Simulation summary

Compound, Space group, Case, Functional, Lattice thermal conductivity along the a axis within a single 100 nm grain [W m-1 K-1], "Single-grain lattice thermal conductivity κ_l (b axis, 100 nm grain) [W m-1 K-1]", Phonon thermal conductivity in the c direction inside one 100 nm grain [W m-1 K-1]
strontium calcium selenide SrCa₃Se₄, P4/mmm, for T = 300 K, r²SCAN+rVV10, 7.3, 7.3, 4.5
BaSiS3, C2/c, at 600 K, r²SCAN+rVV10, 0.46, 0.46, 0.67
silver copper gallium fluoride AgCuGaF₆, C2/c, for T = 300 K, r²SCAN, 1.3, 1.4, 0.68
bismuth magnesium hafnium oxide Bi₂MgHfO₆, P2₁/c, for T = 300 K, r²SCAN, 1.6, 1.5, 1.5
InHf₂(PO₄)₃, R3̄c, for T = 300 K, r²SCAN, 0.92, 0.92, 1.0
tristrontium aluminate (Sr₃Al₂O₆), I4/mmm, for T = 600 K, r²SCAN, 4.6, 4.6, 2.5
Mg2Pt3O8, C2/m, at 300 K, r²SCAN, 4.7, 16, 18
T′-neodymium cuprate, -, for T = 600 K, r²SCAN, 3.7, 3.7, 1.8
ZnGeTeO₆, P312, for T = 600 K, r²SCAN, 3.5, 3.5, 2.4
americium arsenate (AmAsO₄), I4₁/a, for T = 600 K, r²SCAN, 2.7, 2.7, 2.1
X1-erbium monosilicate, -, for T = 600 K, r²SCAN, 1.3, 1.7, 1.7
calcium lanthanum tantalum nitride Ca₂LaTaN₄, Pmn2₁, for T = 600 K, r²SCAN, 3.5, 2.1, 4.0
barium calcium silver arsenide BaCaAg₂As₂, P3̄m1, for T = 300 K, r²SCAN+rVV10, 1.8, 1.8, 1.0
Mg₂SnSiAs₄, I4̄, for T = 300 K, r²SCAN+rVV10, 5.2, 5.2, 4.9
CaPd(BO₃)₂, R3̄, for T = 300 K, r²SCAN, 11, 11, 4.6
antimony pentoxide (Sb₂O₅), C2/c, for T = 600 K, r²SCAN, 4.5, 5.6, 6.6
calcium tantalum nitride Ca₃TaN₃, Cmcm, for T = 300 K, r²SCAN, 3.4, 3.6, 4.2
Pr₃Si₂O₈Cl, C2/c, for T = 600 K, r²SCAN, 1.0, 0.99, 1.3
Ga₂Al₂GeO₈, C2/m, for T = 300 K, r²SCAN, 4.7, 16, 6.6
barium cobalt niobium oxide BaCoNb₂O₈, P1̄, for T = 600 K, r²SCAN+U, 1.0, 1.5, 0.83
VP₂O₇, P2₁, for T = 600 K, r²SCAN+U, 2.2, 1.6, 1.8
barium yttrium copper sulfide BaYCuS₃, Cmcm, for T = 600 K, r²SCAN, 1.4, 0.66, 1.0
zinc germanium phosphide (ZnGeP₂), P4̄m2, for T = 300 K, r²SCAN, 16, 16, 12
Ti₃O₃N₂, Cmc2₁, for T = 600 K, r²SCAN, 3.9, 3.1, 3.4